First-principles data

formula & space group & case & theory & remark & result \\
\hline
AuIn intermetallic & Pm, monoclinic & - & DFT-LDA & - & density of states within about 0.4 eV of the Fermi energy 0.319 states/eV per atom \\
BaPtSi (barium platinum silicide) & P213, cubic & - & GGA-PBE & - & density of states within about 0.4 eV of the Fermi energy 0.279 states/eV per atom \\
NbMo2S3Se3 & P3m1, trigonal & Mo_Nb⁰, 36 atoms/cell & PBE+D3(BJ) & doubtful & density of states within about 0.4 eV of the Fermi energy 0.217 states/eV per atom \\
Hf3W3BiSb (hafnium tungsten bismuth antimonide) & R3, rhombohedral & - & GGA-PBE & - & density of states within about 0.4 eV of the Fermi energy 0.577 states/eV per atom; ΔE_mix vs. R32 Hf3W3Sb2 and R32 Hf3W3Bi2 5.756 meV per atom \\
HfWN2 (hafnium tungsten nitride) & P-6m2, hexagonal & V_N⁰, 36 atoms/cell & GGA-PBE & - & density of states within about 0.4 eV of the Fermi energy 0.244 states/eV per atom \\
Ni3IrSi4 (nickel iridium silicide) & Pm, monoclinic & Al_Si (site 2 of 4), 12.5% Al substitution & GGA-PBEsol & - & density of states within about 0.4 eV of the Fermi energy 0.288 states/eV per atom \\
Cu6AlSn intermetallic & Pmm2, orthorhombic & V_Al⁰, 32 atoms/cell & GGA-PBE & - & density of states within about 0.4 eV of the Fermi energy 0.302 states/eV per atom \\
MoIrCuAl6 intermetallic & Cm, monoclinic & Li_Cu, 1 of 4 replaced & GGA-PBEsol & - & density of states within about 0.4 eV of the Fermi energy 0.447 states/eV per atom \\